With r²SCAN, we obtain for an O atom (neighbours Zn at 1.83 Å (which has 3 O), Ga at 1.84 Å (4 O), In at 2.15 Å (6 O); 3.07 Å from the defect) at an O vacancy (charge +2; the missing O was bonded to 1 Ga and 3 Zn; nearest metals Ga at 2.3 Å, Zn at 2.6 Å, Zn at 3.1 Å, Zn at 3.5 Å and Ga at 3.6 Å) in low-density a-InGaZnO4 model with ρ = 5.53 g·cm⁻³ (remark: not checked against measurements; a learned potential made the glass; without the cell's charged background, about 0.2 eV higher per unit of positive charge; with the core hole its sign may differ) an initial-state chemical shift of the O 1s binding energy from its mean in the defect-free film of -0.15 eV and a ΔEB(O 1s, initial state) with respect to the same site in the defect-free cell of -0.91 eV.